Computed values

an individual Ru adatom on a one-atom-thick Ir overlayer lattice-matched to its Ru(0001) substrate was studied in GGA-PBEsol (remark: the same calculation in r2SCAN+rVV10 missed its lab check on metal adatoms; functionals disagree on its spin; the added element's arrangement is assumed), where its adatom adsorption energy, E_ads = E(slab+atom) − E(slab) − E(atom) equals -5.659 eV.

a lone Mo adatom on the Au-alloyed Cu(111) surface, with Au in 25% of top-layer sites was studied in GGA-PBEsol (remark: the same calculation in r2SCAN+rVV10 missed its lab check on metal adatoms; the added element's arrangement is assumed), where its adatom adsorption energy, E_ads = E(slab+atom) − E(slab) − E(atom) equals -2.928 eV.

Within rev-vdW-DF2, an individual ruthenium atom adsorbed on Si(111) whose outermost atoms are each terminated by one chlorine atom (remark: the same calculation in r2SCAN+rVV10 missed its lab check on metal adatoms; the adatom is metastable, as it's lower once it enters or rearranges the surface; it lies within the top layers, so is no ordinary adatom) is found to have an adatom adsorption energy, E_ads = E(slab+atom) − E(slab) − E(atom) of -4.832 eV.

Within RPBE, a single Mo adatom on the Mo_0.75Mn_0.25 surface alloy on Mo(110) (alloyed in the top layer only) (remark: the same calculation in r2SCAN+rVV10 missed its lab check on metal adatoms; the added element's arrangement is assumed) is found to have an adatom adsorption energy, E_ads = E(slab+atom) − E(slab) − E(atom) of -4.644 eV.

a lone Ru adatom on the Mg-alloyed Co(0001) surface, with Mg in 25% of top-layer sites was studied in r²SCAN+rVV10 (remark: this method missed its lab check on metal adatoms; the added element's arrangement is assumed), where its adatom adsorption energy, E_ads = E(slab+atom) − E(slab) − E(atom) equals -5.494 eV.

a Ti adatom on W(110) was studied in GGA-PBEsol (remark: the same calculation in r2SCAN+rVV10 missed its lab check on metal adatoms), where its adatom adsorption energy, E_ads = E(slab+atom) − E(slab) − E(atom) equals -5.925 eV.

Within GGA-PBEsol, a lone Co adatom on the In-alloyed Ta(110) surface, with In in 25% of top-layer sites (remark: the same calculation in r2SCAN+rVV10 missed its lab check on metal adatoms; functionals disagree on its spin; the added element's arrangement is assumed) is found to have an adatom adsorption energy, E_ads = E(slab+atom) − E(slab) − E(atom) of -5.323 eV.